DFT results

Calculations on ordered SrMg0.25Zn0.75 (space group P4/mmm) with r²SCAN yield a heat of formation of -0.11 eV/atom.

Calculations on Ta3Mo2Pt (space group P4/mmm) with r²SCAN yield a heat of formation of -0.34 eV/atom.

With r2SCAN+U, we obtain for Tb2ZnMnO6 (space group P2_1/c) a heat of formation of -2.96 eV/atom.

Calculations on Na2LiNpCl8 (space group P2/m) with r2SCAN+U yield a heat of formation of -1.82 eV/atom.

With r²SCAN, we obtain for LaY2Ag2 (space group Cmcm) a heat of formation of -0.21 eV/atom.

Calculations on FeSc7Br12 (space group R-3) with r2SCAN+rVV10 yield a heat of formation of -1.64 eV/atom.

With r²SCAN, we obtain for FrBi4F13 (space group I-4) a heat of formation of -2.65 eV/atom.

With r²SCAN, we obtain for W5MoCr4 (space group P4/mmm) a heat of formation of 0.14 eV/atom.

With r²SCAN, we obtain for NbFe2Ir (space group P4/mmm) a heat of formation of -0.17 eV/atom.

Calculations on C12H8MnN8 (space group P21) with r2SCAN+rVV10 yield a heat of formation of 0.03 eV/atom.

With r²SCAN, we obtain for Cd2OS (space group P3m1) a heat of formation of -0.89 eV/atom.

Calculations on Ta2VAu2 (space group I4/mmm) with r²SCAN yield a heat of formation of -0.15 eV/atom.

With r²SCAN, we obtain for TaSiSb (space group P4/nmm) a heat of formation of -0.32 eV/atom.

With r²SCAN, we obtain for LaFe2B6 (space group Immm) a heat of formation of -0.40 eV/atom.

Calculations on MnHfO4 (space group P2/c) with r2SCAN+U yield a heat of formation of -2.82 eV/atom.

Calculations on Mg2Ir2Al (space group Immm) with r²SCAN yield a heat of formation of -0.56 eV/atom.